Within r²SCAN, the recoil ejection of Hf from the surface of bare a-HfO2 modified by 2:1 Cl-for-O replacement (0.8/nm²) (θ = 0° kick along the outward normal to Hf, anchored by 5 Hf-O and 1 Hf-Cl bonds, 1.50 Å below the highest atom, 1.19 nm² cell, 0 K) (remark: a learned potential made the glass) is found to have an average Hf-O bond length to the surface before the kick of 2.10 Å, a pre-kick Hf-Cl surface-attachment bond length of 2.56 Å, a q(Hf) of the kicked atom (Bader partitioning, before recoil) of 2.55 e, a pre-recoil average Bader net charge of the chlorine atoms bonded to it of -0.68 e and a pre-recoil average Bader net charge of the oxygen atoms bonded to it of -1.27 e.
the reaction NiCp(NO)(g) + 23/2 O3(g) → Ni(s) + 5 CO2(g) + 1/2 N2(g) + 23/2 O2(g) + 5/2 H2O(g) was studied in RPBE//rev-vdW-DF2 (remark: this method missed its lab check, putting depositions too far uphill), where its ΔE_elec of reaction equals -42.87 eV, its ΔG at 200 °C with each gas at 1 bar equals -47.45 eV, its ΔG at 300 °C with each gas at 1 bar equals -48.46 eV and its ΔG at 400 °C with each gas at 1 bar equals -49.43 eV.
Within r2SCAN+rVV10 on rev-vdW-DF2 geometries, an ordered monolayer of the phosphonic acid C10H6F17O3P (R-PO(OH)2 → RPO3H* + H*, R = 1H,1H,2H,2H-perfluorodecyl, H* on a surface anion) on bare tetragonal SrTiO3(001), SrO-ended (1-molecule cell, 3.3 molecules/nm²) (remark: not checked against measurements; protons moved, so the layer isn't quite the equation's product; includes a rearrangement of the surface) is found to have an energy of reaction per attached molecule starting from the unfunctionalised substrate and the gas (negative if downhill) of -3.95 eV.
Within r2SCAN+rVV10, a surface O atom (bonded to H and 3 La, and to Hf of the adsorbate; donating an H bond to N; 0.2 Å below the adsorbate-free surface's top heavy atom) beside the adsorbed product of the step O-Hf(NEtMe)3* + H2O → O-Hf(NEtMe)2(OH)* + HNEtMe (earlier: Hf(NEtMe)4 binds at O-H and loses NEtMe as HNEtMe) on hydroxylated hexagonal La2O3(0001), with 10.0 OH per nm² (coverage 0.83 per nm²) (remark: one of several forms of this termination; the surface is metastable, as it has a lower form; the product may have lower forms) is found to have an O–H bond length of 0.97 Å, a distance from O to its nearest bonded La neighbour of 2.65 Å, a d_max(O–La) of 2.74 Å, a surface–adsorbate O–Hf bond length of 2.63 Å and a r(H···N) as hydrogen-bond donor of 2.13 Å.
A surface Ga atom (bonded to 3 O, and to F of the adsorbate; 0.3 Å below the adsorbate-free surface's top heavy atom; one of 2 alike) beside reacted SiF4 (split into F3Si (on Ga and O) and F (on Ga)) on clean β-Ga2O3(010) slab (surface concentration Γ = 0.73 nm⁻²) was studied in r2SCAN+rVV10 (remark: the surface is metastable, as it has a lower form; other products may be lower), where its distance from Ga to its nearest bonded O neighbour equals 1.74 Å, its d_max(Ga–O) equals 1.86 Å and its surface–adsorbate Ga–F bond length equals 2.13 Å.
the third TS in the aqueous-phase cleavage of the Si-Ge bond of Si(OH)3-GeH3 (a cluster model of SiGe) by OH⁻ anion with N(CH3)4⁺ cation (3 further explicit waters, etchant at 1 mol/L, its parts already together, associative path; at this point: H transfer) was studied in B3LYP-D4/C-PCM, where its interatomic distance r(Si-Ge) for the bond to the departing group equals 4.119 Å and its imag. freq. (abs. value) equals 1293 cm⁻¹.
the product complex of the gas-phase protolysis Al(CH3CH(CH3)O)(CH3)2 + HBr → Al(CH3)2Br + CH3CH(CH3)OH (in the singlet electronic state) was studied in PW6B95-D3(BJ)//ωB97X-D3(BJ) (remark: not checked against measurements), where its H_rel (298 K, separated reactants as zero) equals -130.9 kJ/mol.
A Va_As-H_i pair in zinc-blende AlAs (charge 0, C2v symmetry, local vibrational mode: the 4th highest of 7, mostly of atoms other than the defect's H, in a phonon gap) was studied in r²SCAN (remark: the cell may be too small; may depend on the cell's size and k-points), where its squared amplitude of the normalised mass-weighted eigenvector on one Al atom at a distance of 1.84 Å from the defect H equals 0.20, its mode kinetic energy fraction on the larger contributor of 2 nearby Al atoms equals 0.20, its fraction of the mode's kinetic energy on a nearby Al atom (smaller contribution of 2 such atoms) equals 0.14, its squared amplitude of the normalised mass-weighted eigenvector on one Al atom at a distance of 1.83 Å from the defect H equals 0.13, its mode kinetic energy fraction on the larger contributor of 2 nearby As atoms equals 0.05 and its fraction of the mode's kinetic energy on a nearby As atom (smaller contribution of 2 such atoms) equals 0.04.
hydrolytic cleavage of the silicon–oxygen bond of the SiO2 model compound Si(OH)F2-OSiH3 by H3O⁺ in aqueous acid (2 extra explicit H2O, [etchant] = 1 M, associative pathway) was studied in PBE0-D3(BJ)/SMD//B3LYP-D4 (remark: this method missed its lab check; probably too high, as the hydronium must stay beside the bond), where its free energy of the pre-reaction complex with respect to the isolated reactants at 25 °C equals 22.7 kJ/mol, its relative Gibbs energy of TS1 (Si-O formation, 25 °C, separated reactants taken as zero) equals 59.3 kJ/mol, its ΔG for forming the first intermediate, an adduct, from the separate reactants at 25 °C equals 52.7 kJ/mol, its TS2 free energy referenced to the free reactants (H-transfer step, T = 25 °C) equals 75.9 kJ/mol, its relative Gibbs energy of the adduct INT2 (25 °C, separated reactants as zero) equals 71.0 kJ/mol and its G(TS3, H transfer) − G(isolated reactants) at 25 °C equals 74.2 kJ/mol.
Within r²SCAN, a C_O-C_O pair in monoclinic ZrO2 in P21/c (charge +1, at a 3-fold site of O, C1 symmetry, local vibrational mode: the only one, mainly a stretch of C-C) (remark: its lab check passed, but had no case like this) is found to have a Δω_harm (¹²C→¹³C at both defect C atoms) of -64.9 cm⁻¹.
Within PBEsol on r2SCAN+rVV10 geometries, a free-standing (101) film of 6 cation layers cut from anatase (I41/amd) TiO2 (2×1 cell, bare, doped with 1 Hf for Ti per 39 Å² cell, dopants in the outermost cation layer) (remark: the same calculation in r2SCAN+rVV10 missed its lab check) is found to have a segregation energy from the film's middle (negative if favorable) of -0.060 eV per Hf.
the gas-phase dissociative ionization e⁻ + SbMe2(NEtMe) → SbMe(NEtMe) + CH3⁺ + 2 e⁻ was studied in ωB97M-V//ωB97X-D3(BJ) (remark: not checked against measurements), where its reaction threshold energy from thermochemistry at 0 K equals 12.19 eV.
Cu on Ga's site next to N on As's site in zinc-blende GaAs in F-43m (in its lowest form at each charge) was studied in r²SCAN, where its defect relaxation volume in charge state -2 at E_F = E_VBM equals -33.4 Å^3, its relaxation volume at charge -2, Fermi level at the bottom of the conduction band equals -68.9 Å^3, its dΔE_f/dε for (001) in-plane biaxial strain (positive in tension), q = -2, ε_F = 0 at the VBM equals 173 meV/%, its minimum ∂E_form/∂ε over orientations, uniaxial tension along [110] with lateral relaxation, charge state -2, Fermi level at E_v equals 78 meV/% and its max. dE_f/dε over orientations (uniaxial stress ∥ [110], tensile ε > 0, q = -2, E_F = E_VBM) equals 92 meV/%.
Ni on Al's site in RhAl in Pm-3m was studied in PBEsol on r2SCAN geometries (remark: not checked against measurements), where its solution energy of Ni relative to bulk Ni and bulk Al equals 1.70 eV.
An O atom (bonded to 3 In and 1 Zn at 1.91 to 2.38 Å) in amorphous multicomponent oxide with In, Ga and Zn cations in a mole ratio of 5:1:3 (defect-free, melt-quenched sample 5) was studied in HSE06 on r2SCAN geometries (remark: such values missed their lab check; a learned potential made the glass), where its C_Q(¹⁷O) equals 1.98 MHz.
Substitutional vanadium on the Mg site in rock-salt MgO (lowest-energy structure taken separately for each charge) was studied in HSE (remark: the supercell may bias an open shell's anisotropy; not checked against measurements), where its shift of the defect formation energy on -1.5% hydrostatic volume change, q = +2, Fermi level pinned at the valence band maximum equals 28 meV, its shift of the defect formation energy on +1.5% hydrostatic volume change, q = +2, Fermi level pinned at the valence band maximum equals -27 meV, its formation energy shift for q = +2 at E_F = E_V under -2% in-plane biaxial strain on (001), energetically preferred orientation equals 130 meV, its formation energy shift for q = +2 at E_F = E_V under +2% in-plane biaxial strain on (001), energetically preferred orientation equals -27 meV, its formation energy at -1% strain under [110] uniaxial stress relative to the unstrained crystal, charge state +2, energetically most favourable orientation, Fermi level at the valence band maximum equals 74 meV and its formation energy at +1% strain under [110] uniaxial stress relative to the unstrained crystal, charge state +2, energetically most favourable orientation, Fermi level at the valence band maximum equals 74 meV.
AbBcA BaCcB-stacked bilayer In2S3 (α-In2Se3 structure) with the tetrahedral sides facing outward (P_⊥ = 2 GPa, sites bottom → top, anions uppercase) was studied in r2SCAN+rVV10 (remark: not checked against measurements; a layer's own planes slip at some shifts, so it may keep its form only by symmetry), where its theoretical bandgap equals 1.26 eV.
The point defect Co_i in cubic BAs (charge state +1, 2 unpaired electrons) was studied in PBEsol (partly with r2SCAN force constants) + T-matrix (remark: not checked against measurements; leaves out scattering by the defect's spin or reorientation; from a small supercell, whose images affect the defect strongly), where its ν_res, lowest resonant scattering frequency of phonons, sharp or broad, from phase shifts equals 4.0 THz.
Within r²SCAN, co-substituted antipolar Pbca-ZrO2 with Sc at a cation fraction of 3.12% and H at an anion fraction of 1.56% (fully relaxed Zr31ScO63H supercell, one special quasi-random structure) (remark: not checked against measurements) is found to have a pseudocubic lattice parameter, shortest axis of 5.043 Å, a length of the middle pseudocubic axis of 5.099 Å and a longest cell edge in the pseudocubic setting of 5.264 Å.
a Si vacancy with added 3 H near the interface of Si4O5N2 on Si(001) (3.4 Å into the Si from interface 1) was studied in HSE (remark: one site in one model; a nearby site is lower; a lower state of another sort isn't counted; not checked against measurements), where its total binding energy with respect to 3 isolated H atoms (positive = stable), with the charge state held at +1 equals 9.51 eV, its total binding energy with respect to 3 isolated H atoms (positive = stable), with the charge state held at -1 equals 9.29 eV, its binding energy relative to 3 atomic H (positive if bound), E_F = 0 at the Si VBM equals 9.51 eV and its binding energy w.r.t. 3 gas-phase H atoms (positive when bound), Fermi level at the conduction band edge of Si equals 9.29 eV.
Within ωB97M-V//ωB97X-D3(BJ), the gas-phase protolysis MoH2Cp2 + HN(CH3)2 → MoH(N(CH3)2)Cp2 + H2 (remark: this method missed its lab check on transition metals' reaction enthalpies) is found to have a Δ_rH(298 K) of 53.7 kJ/mol, a Δ_rG(100 °C, 1 bar) of 72.6 kJ/mol, a Δ_rG(200 °C, 1 bar) of 77.3 kJ/mol, a Δ_rG(300 °C, 1 bar) of 81.7 kJ/mol and a Δ_rG(400 °C, 1 bar) of 85.8 kJ/mol.
the aqueous cleavage of the Ti-N bond of TiF3-NH2 (a cluster model of the oxidised surface of a nitride of Ti) by HF2⁻ (3 further explicit waters, etchant at 1 mol/L, a path on which the metal first binds the new group) was studied in ωB97M-V/C-PCM//B3LYP-D4 (remark: this method missed its lab check; another path, with a much lower barrier, may be taken instead; the metal has fewer neighbors than in many solids, so may react far more easily than its film; the metal may hold too few waters; ωB97M-V's barriers on metals are below measured ones), where its activation free energy at 25 °C (largest rise from the reactants or any earlier minimum) equals 47.4 kJ/mol and its log10 of the per-bond transition state theory rate in s⁻¹ at 25 °C in 1 M etchant equals 4.5.
O-vacancy defect near the interface of an amorphous HfO2 film on amorphous SiO2 (0.8 Å deep in a-SiO2, measured from interface 1) was studied in r²SCAN (remark: one site in one model; shallow levels aren't counted; a nearby site is lower; a lower state of another sort isn't counted), where its stable charge state at the VBM of amorphous HfO2 equals 2 e and its stable charge q with the Fermi energy at the amorphous HfO2 conduction-band edge equals 0.00 e.
the reaction 2 Al(CH3)3(g) + WO2Cl2(g) → W(s) + 2 AlCl(g) + 2 CO(g) + 3 H2(g) + 4 CH3(g) was studied in RPBE//rev-vdW-DF2 (remark: this method missed its lab check, putting depositions too far uphill), where its ΔE_elec of reaction equals 12.38 eV, its ΔG at 200 °C with each gas at 1 bar equals 6.45 eV, its ΔG at 300 °C with each gas at 1 bar equals 5.42 eV and its ΔG at 400 °C with each gas at 1 bar equals 4.40 eV.
The point defect O_Te in Bi3SbTe6 in R-3m (ordered alloy, 6c Wyckoff site, 3-fold Bi coordination, average bond length 3.07 Å, defect-favouring growth limit, μ_O = -2.2 eV and μ_Te = 0 eV referenced to the pure elements) was studied in r2SCAN+rVV10 with HSE06 band edges (remark: the defect may not keep this charge in a larger cell; not checked against measurements), where its defect formation energy ΔH_D,q (q = -1, E_F = E_V) equals 2.47 eV.
Interstitial Ca in diamond cubic Si in Fd-3m (charge 0, spin 1, about C3v symmetry, nucleus: Si with 4 Si at 2.31 to 2.49 Å and 1 Ca at 2.56 Å, 2.56 Å from the atom with the most spin, mean of 3 alike) was studied in r2SCAN on HSE06 geometries (remark: probably depends on the cell's size), where its site spin magnetisation (Voronoi-cell integration) equals 0.029 electrons.
perovskite-phase BaZrO3 with 1 nitrogen and 1 fluorine co-substituted for oxygen in every 8 formula units (lowest-energy ordering among those sampled, stress-free, SG Pmm2, pseudocubic lattice parameters ordered a ≤ b ≤ c) was studied in GGA-PBEsol (remark: not checked against measurements; its symmetry isn't settled; includes local shifts around the defects), where its average polar displacement of Zr along a equals 0.006 Å, its b component of the average Zr polar displacement equals 0.000 Å, its mean Zr polar displacement along the c axis equals 0.000 Å and its ionic polarisation using formal charges equals 0.8 μC/cm².
An O atom (bonded to 3 Ga; 3.76 Å from the defect) at interstitial H (charge +1; as a hydroxyl; nearest metals Ga at 2.4 Å, Zn at 2.5 Å, Zn at 2.6 Å, Ga at 2.7 Å and Ga at 3.0 Å) in amorphous Ga-Zn oxide (Ga:Zn = 2:1) was studied in HSE06 on r2SCAN geometries (remark: such values missed their lab check; a learned potential made the glass; includes a lasting rearrangement of the glass), where its C_Q(¹⁷O) equals 4.87 MHz.
Within r²SCAN, Ge on Si's site next to interstitial H in 4H-SiC in P63mc (on the quasi-cubic site of Si, net spin 0 μB at charge +1 and 1 μB at charge 0, in a metastable form at charge +1) (remark: one charge is never the lowest (negative U); this method missed its lab check) is found to have a trap level E_t − E_v (0/1+) of 1.89 eV and a trap depth E_c − E_t (0/1+) of 0.71 eV.
Al–O bond cleavage in AlCl2(H2O)-OAl(OH)2(H2O) (a cluster model of Al2O3) by H3PO4 in aqueous solution (1 M etchant, 3 more waters treated explicitly, bond from the metal to the incoming group forms first) was studied in ωB97M-V/SMD//B3LYP-D4 (remark: this method missed its lab check; includes the metal's uptake of water; the metal may hold too few waters; forms with a further bridge, which can be much lower, were left out), where its ΔE_elec of the reactant complex vs. separated reactants equals -138.6 kJ/mol, its electronic energy change from the separated reactants to the first transition state (forming the Al-O bond) equals -108.2 kJ/mol, its E_el(intermediate) − E_el(separated reactants) with the bond intact and a new non-H2O ligand on the metal equals -146.6 kJ/mol, its electronic energy of the aluminum–oxygen bond cleavage transition state (TS2) referenced to the infinitely separated reactants equals -124.3 kJ/mol and its E_el(product complex) − E_el(separated reactants) equals -137.4 kJ/mol.
Within LAK with a full core hole on r2SCAN geometries, an O atom (neighbours In at 2.19 Å (which has 6 O), In at 2.20 Å (5 O), In at 2.25 Å (6 O), In at 2.30 Å (6 O); 2.02 Å from the defect) at an O vacancy (charge +2; the missing O was bonded to 2 In and 2 Ga; nearest metals Ga at 2.3 Å, Ga at 2.3 Å, In at 2.4 Å, In at 2.4 Å and In at 3.6 Å) in amorphous oxide of In and Ga in the atomic ratio 2:1 (1 eV line broadening, absolute energy scale set by the measured peak of ZnO) (remark: such values missed their lab check; a learned potential made the glass) is found to have an O K-edge onset energy (σ = 0.25 Mb) of 531.28 eV, an O K-edge XAS intensity-weighted average energy (IWAE, 528–548 eV) of 537.91 eV, an O K-edge NEXAFS peak position (1st of 2) of 533.1 eV and a photon energy of O K-edge absorption peak 2 of 2 of 537.8 eV.
Within HSE, the point defect Rh_i in alpha-Al2O3 in R-3c (charge +1, spin 1, about S6 symmetry, nucleus: Rh with 6 O at 2.15 Å and 2 Al at 2.24 Å, part of the defect and with the most spin) (remark: transition-metal guests' couplings missed their lab check; the orbital term is left out, and may be large) is found to have a ¹⁰³Rh isotropic hyperfine coupling constant A_iso of 71.6 MHz and an anisotropic ¹⁰³Rh hyperfine constant b (A∥ = a + 2b) of 3.06 MHz.